Simulation summary

LiTeO2Cl (P21/m) was studied in r2SCAN+rVV10, where its electrons per atom (filled shells, Te 5s) equals 1.5, its band centre from the valence band top (filled shells, Te 5s) equals -8.66 eV, its electrons per atom (filled shells, Te 5p) equals 1.9, its band centre from the valence band top (filled shells, Te 5p) equals -4.55 eV, its electrons per atom (filled shells, Cl 3p) equals 5.6 and its band centre from the valence band top (filled shells, Cl 3p) equals -1.28 eV.